Simulation summary

formula & space group & theory & ΔE$_{f}$ [eV per atom] & experiment \\
\hline
perovskite MnTlF$_{3}$ & - & r2SCAN+U & -2.58 & - \\
orthorhombic SnPtSr & Pnma & PBE & -0.85 & - \\
rhombohedral ordered Ta$_{1.5}$Nb$_{1.5}$Sn & R32 & PBE & -0.10 & - \\
orthorhombic Ti$_{11}$Na$_{4}$O$_{24}$ & Amm2 & r2SCAN+rVV10 & -3.13 & - \\
tetragonal CsAuI3 & I4/mmm & r2SCAN & -0.84 & - \\
cubic IrV$_{6}$Si & Pm$\bar{3}$ & r2SCAN & -0.52 & - \\
cubic AgPtPdMg & F$\bar{4}$3m & r2SCAN & -0.43 & - \\
orthorhombic RuSr$_{2}$O$_{3}$Br & Pmc2$_{1}$ & r2SCAN+rVV10 & -1.94 & - \\
tetragonal Be$_{2}$NiCo & P4/mmm & PBE & -0.41 & - \\
tetragonal OsO$_{2}$ & I4/m & r2SCAN & -0.94 & OsO2 (P42/mnm): formation enthalpy = -70.4 kcal/mol (298 K) \\
half-Heusler SnRhTi & - & r2SCAN & -0.63 & - \\
BaCuVSe4 & I-4 & r2SCAN+rVV10 & -1.16 & - \\